Cu2 O9 P3 in Cmcm, No. 63
functional: r2SCAN
heat of formation: -1.84 eV/atom

Co1 F6 Na1 Rh1 in P312, No. 149
functional: r²SCAN+U
heat of formation: -2.29 eV/atom